At the r2SCAN+rVV10 level, the reaction O-H* + Hf(NMe2)4 → O-Hf(NMe2)3* + HNMe2 (Hf(NMe2)4 = tetrakis(dimethylamido)hafnium) at a full inhibitor layer of trimethoxy(propyl)silane (bound by Si(nPr)(OMe)3 + H* → SiC5H13O2* + CH4O; 1.8 per nm²) on TiN(111) surface with a full O monolayer at bulk-continuation N sites, one in three O present as O-H (lateral cell area: 1.62 nm²) (remark: not checked against measurements; a surface atom is drawn up, over an unknown barrier; the separated products may be too high) shows a reaction energy to the fully separated products, referenced to the separated reactants of -0.28 eV.